Simulation summary

Within r2SCAN+rVV10, Sn4Sb2P in R-3m is found to have a shear modulus of 34.6 GPa, a Young's modulus of 84.7 GPa, a Poisson ratio of 0.22, a density of 6.58 g/cm³, a hydrostatic bulk modulus of 50.5 GPa and a universal anisotropy index of 0.68. Within r2SCAN+U, Ba2VO9P2 in C2/c is found to have a shear modulus of 31.3 GPa, a Young's modulus of 79.4 GPa, a Poisson ratio of 0.27, a density of 4.12 g/cm³, a hydrostatic bulk modulus of 55.9 GPa and a universal anisotropy index of 0.61. Within r2SCAN+rVV10, TaI2Cl2 in Immm is found to have a shear modulus of 11.9 GPa, a Young's modulus of 29.5 GPa, a Poisson ratio of 0.24, a density of 5.57 g/cm³, a hydrostatic bulk modulus of 16.6 GPa and a universal anisotropy index of 1.7. Within DFT (r2SCAN), SnCu4Sr2As3 in P-4m2 is found to have a shear modulus of 36.9 GPa, a Young's modulus of 95.6 GPa, a Poisson ratio of 0.30, a density of 6.62 g/cm³, a hydrostatic bulk modulus of 78.3 GPa and a universal anisotropy index of 0.09. Mo2DyKO8 in Pbcn was studied in DFT (r2SCAN), where its shear modulus equals 18.5 GPa, its Young's modulus equals 47.4 GPa, its Poisson ratio equals 0.28, its density equals 4.67 g/cm³, its hydrostatic bulk modulus equals 31.1 GPa and its universal anisotropy index equals 1.4. Al3Na4Si3O12I in P-43n was studied in DFT (r2SCAN), where its shear modulus equals 30.7 GPa, its Young's modulus equals 78.9 GPa, its Poisson ratio equals 0.28, its density equals 2.62 g/cm³, its hydrostatic bulk modulus equals 60.9 GPa and its universal anisotropy index equals 0.19. LaPdTl in P-62m was studied in DFT (r2SCAN), where its shear modulus equals 25.1 GPa, its Young's modulus equals 68.1 GPa, its Poisson ratio equals 0.36, its density equals 10.1 g/cm³, its hydrostatic bulk modulus equals 79.0 GPa and its universal anisotropy index equals 0.50. Within DFT (r2SCAN), La2Rh4CuSb3 in P-4m2 is found to have a shear modulus of 37.4 GPa, a Young's modulus of 102 GPa, a Poisson ratio of 0.37, a density of 8.98 g/cm³, a hydrostatic bulk modulus of 128 GPa and a universal anisotropy index of 0.53.